| crystal | system | functional | remark | result |
|---|---|---|---|---|
| In-Ga-Zn oxide (amorphous, 4:1:1 metal atomic ratio) | O atom (bonded to 3 In at 2.03 to 2.17 Å), defect-free quenched configuration #6 | HSE06 on r²SCAN geometries | such values missed their lab check; a learned potential made the glass | ¹⁷O quadrupole coupling C_Q (eQV_zz/h) 4.99 MHz |
| non-crystalline In-Zn oxide of metal composition In:Zn = 1:3 | O atom (bonded to 1 In and 3 Zn; 3.06 Å from the defect) at an O vacancy with one H 4.1 Å away (charge -1; as H on metal; the missing O was bonded to 1 In and 3 Zn; the metals nearest to the vacant site are In at 1.4 Å, Zn at 1.8 Å, Zn at 2.1 Å, Zn at 2.7 Å and Zn at 3.3 Å) | LAK on r²SCAN geometries | such values missed their lab check; a learned potential made the glass; it may ionize in a larger cell; metals trap two of the electrons, and in HSE06 such forms are almost never as stable as charge +1 | ¹⁷O quadrupole coupling C_Q (eQV_zz/h) -1.41 MHz |
| non-crystalline In-Ga oxide of metal composition In:Ga = 1:1 | O atom (bonded to 1 In and 2 Ga; 3.54 Å from the defect) at an O vacancy holding one H (charge -1; as H on metal; the missing O was bonded to 1 In and 3 Ga; nearest metals In at 1.5 Å, Ga at 1.7 Å, Ga at 2.1 Å, Ga at 2.7 Å and Ga at 3.0 Å) | r²SCAN | such values missed their lab check; a learned potential made the glass; metals trap two of the electrons, and in HSE06 such forms are almost never as stable as charge +1; includes a lasting rearrangement of the glass | ¹⁷O quadrupole coupling C_Q (eQV_zz/h) 4.15 MHz; η (EFG) 0.26 |
| non-crystalline In-Ga oxide of metal composition In:Ga = 1:2 | O atom (bonded to 1 In and 2 Ga; 2.52 Å from the defect) at an O vacancy holding one H (charge -1; as H on metal; the missing O was bonded to 2 In and 1 Ga; nearest metals In at 1.9 Å, In at 1.9 Å, Ga at 1.9 Å, In at 3.3 Å and Ga at 3.5 Å) | HSE06 on r²SCAN geometries | such values missed their lab check; a learned potential made the glass; metals trap two of the electrons, and in HSE06 such forms are almost never as stable as charge +1 | ¹⁷O quadrupole coupling C_Q (eQV_zz/h) 6.23 MHz |
| In-Ga-Zn oxide (amorphous, 3:1:2 metal atomic ratio) | O atom (bonded to 2 In and 1 Ga; 2.56 Å from the defect) at an O vacancy holding two H (charge +2; as one H on metal and a hydroxyl; the missing O was bonded to 4 In; nearest metals In at 2.1 Å, In at 2.3 Å, In at 2.3 Å, In at 2.6 Å and Ga at 3.5 Å) | LAK on r²SCAN geometries | such values missed their lab check; a learned potential made the glass | ¹⁷O quadrupole coupling C_Q (eQV_zz/h) 4.89 MHz |
| non-crystalline In-Ga oxide of metal composition In:Ga = 3:1 | O atom (bonded to 4 In; 3.82 Å from the defect) at interstitial H (charge -1; as a hydroxyl; nearest metals In at 2.6 Å, In at 2.6 Å, In at 3.0 Å, In at 3.0 Å and Ga at 3.2 Å) | LAK on r²SCAN geometries | such values missed their lab check; a learned potential made the glass; it may ionize in a larger cell; metals trap two of the electrons, and in HSE06 such forms are almost never as stable as charge +1; includes a lasting rearrangement of the glass | ¹⁷O quadrupole coupling C_Q (eQV_zz/h) -1.03 MHz |
| In-Ga-Zn oxide (amorphous, 3:1:1 metal atomic ratio) | O atom (bonded to 1 In, 1 Ga and 2 Zn; 3.43 Å from the defect) at interstitial H (charge +1; as a hydroxyl; nearest metals Ga at 2.4 Å, Zn at 2.4 Å, Zn at 2.7 Å, In at 3.0 Å and In at 3.2 Å) | HSE06 on r²SCAN geometries | such values missed their lab check; a learned potential made the glass | ¹⁷O quadrupole coupling C_Q (eQV_zz/h) -1.85 MHz |
| non-crystalline In-Zn oxide of metal composition In:Zn = 1:2 | O atom (bonded to 3 In and 1 Zn; 2.43 Å from the defect) at an O vacancy with one H 2.9 Å away (charge -1; as H on metal; the missing O was bonded to 1 In and 3 Zn; the metals nearest to the vacant site are Zn at 1.5 Å, Zn at 1.6 Å, Zn at 1.9 Å, In at 2.7 Å and In at 2.9 Å) | r²SCAN | such values missed their lab check; a learned potential made the glass; metals trap two of the electrons, and in HSE06 such forms are almost never as stable as charge +1; the sign means little, as η is near 1 | ¹⁷O quadrupole coupling C_Q (eQV_zz/h) -1.59 MHz; η (EFG) 0.93 |
| amorphous Ga-Zn oxide (Ga:Zn = 1:2) | O atom (bonded to 1 Ga and 3 Zn at 1.90 to 2.10 Å), defect-free, quenched sample 6 | r²SCAN | such values missed their lab check; a learned potential made the glass | ¹⁷O quadrupole coupling C_Q (eQV_zz/h) -2.89 MHz; η (EFG) 0.79 |
| non-crystalline Ga-Zn oxide of metal composition Ga:Zn = 5:1 | O atom (bonded to 2 Ga and 1 Zn; 3.81 Å from the defect) at two interstitial H from a split H2 (charge 0; as one H on metal and a hydroxyl; the metals nearest to either H are Ga at 1.6 Å, Ga at 2.4 Å, Ga at 2.5 Å, Zn at 2.8 Å and Ga at 3.0 Å) | HSE06 on r²SCAN geometries | such values missed their lab check; a learned potential made the glass | ¹⁷O quadrupole coupling C_Q (eQV_zz/h) 5.25 MHz |
| amorphous In-Zn oxide (In:Zn = 1:5) | O atom (bonded to 4 Zn; 3.59 Å from the defect) at interstitial H (charge +1; as a hydroxyl; nearest metals Zn at 2.2 Å, Zn at 2.4 Å, Zn at 2.4 Å, Zn at 2.7 Å and In at 2.7 Å) | LAK on r²SCAN geometries | such values missed their lab check; a learned potential made the glass; includes a lasting rearrangement of the glass | ¹⁷O quadrupole coupling C_Q (eQV_zz/h) 2.63 MHz |
| In-Ga-Zn oxide (amorphous, 1:3:6 metal atomic ratio) | O atom (bonded to 2 Ga and 1 Zn; 3.86 Å from the defect) at interstitial H (charge -1; as a hydroxyl; nearest metals Zn at 2.4 Å, In at 2.6 Å, Ga at 2.6 Å, Ga at 2.6 Å and Zn at 2.7 Å) | HSE06 on r²SCAN geometries | such values missed their lab check; a learned potential made the glass; metals trap two of the electrons, and in HSE06 such forms are almost never as stable as charge +1 | ¹⁷O quadrupole coupling C_Q (eQV_zz/h) 5.45 MHz |
| In-Ga-Zn oxide (amorphous, 3:2:1 metal atomic ratio) | O atom (bonded to 1 In, 1 Ga and 1 Zn; 2.33 Å from the defect) at interstitial H (charge +1; as a hydroxyl; nearest metals Zn at 2.3 Å, In at 2.4 Å, In at 2.6 Å, In at 2.7 Å and In at 3.5 Å) | r²SCAN | such values missed their lab check; a learned potential made the glass | ¹⁷O quadrupole coupling C_Q (eQV_zz/h) 4.87 MHz; η (EFG) 0.25 |
| In-Ga-Zn oxide (amorphous, 2:1:3 metal atomic ratio) | O atom (bonded to 2 Ga and 1 Zn; to 1 Ga and 2 Zn without the defect; 2.76 Å from the defect) at interstitial H (charge -1; as H on metal; nearest metals Ga at 1.6 Å, Zn at 1.9 Å, Zn at 3.1 Å, In at 3.2 Å and In at 3.3 Å) | HSE06 on r²SCAN geometries | such values missed their lab check; a learned potential made the glass; usually not the lowest form at this charge; includes a lasting rearrangement of the glass | ¹⁷O quadrupole coupling C_Q (eQV_zz/h) 5.59 MHz |
| In-Ga-Zn oxide (amorphous, 2:3:1 metal atomic ratio) | O atom (bonded to 2 In and 1 Ga; 3.89 Å from the defect) at an O vacancy (charge +2; the missing O was bonded to 4 In; nearest metals In at 2.0 Å, In at 2.3 Å, In at 2.3 Å, In at 2.4 Å and Ga at 3.8 Å) | r²SCAN | such values missed their lab check; a learned potential made the glass; includes a lasting rearrangement of the glass | ¹⁷O quadrupole coupling C_Q (eQV_zz/h) 5.05 MHz; η (EFG) 0.20 |
| In-Ga-Zn oxide (amorphous, 1:3:2 metal atomic ratio) | O atom (bonded to 1 In and 2 Ga; 3.86 Å from the defect) at interstitial H (charge -1; as H on metal; nearest metals Ga at 1.8 Å, In at 1.9 Å, Ga at 3.1 Å, Ga at 3.3 Å and Ga at 3.3 Å) | HSE06 on r²SCAN geometries | such values missed their lab check; a learned potential made the glass; usually not the lowest form at this charge; includes a lasting rearrangement of the glass | ¹⁷O quadrupole coupling C_Q (eQV_zz/h) 5.38 MHz |